Computed values

[rVV10] ordered SnSe1.5Te0.5 in Pmn2_1 (remark: doubtful: it relaxed to a cell whose proportions differ from the given one's by over 8%): wavenumber of the lowest-lying optical phonon at the Brillouin zone centre (negative if imaginary) = 22.46 1/cm
[GGA-PBEsol] Hf2PtGa2 in C2/m: wavenumber of the lowest-lying optical phonon at the Brillouin zone centre (negative if imaginary) = 66.54 1/cm
[MACE-MPA-0 (machine-learned potential)] Pd2NiSn4 in R-3m: wavenumber of the lowest-lying optical phonon at the Brillouin zone centre (negative if imaginary) = 61.67 1/cm
[GGA-PBEsol] Ag3Cu2 in R-3m: wavenumber of the lowest-lying optical phonon at the Brillouin zone centre (negative if imaginary) = 51.93 1/cm